First-principles data

At the HSE06 level, the Ti_Al defect in w-AlN (charge -1, spin 1, about C3v symmetry, nucleus: Al with 4 N at 1.89 to 1.93 Å, 4.73 Å from the atom with the most spin) (remark: the isotropic part lacks core polarization) shows an isotropic component of the aluminum-27 hyperfine interaction of -0.77 MHz and a ²⁷Al dipolar hyperfine coupling b (A_∥ = a_iso + 2b) of 0.07 MHz.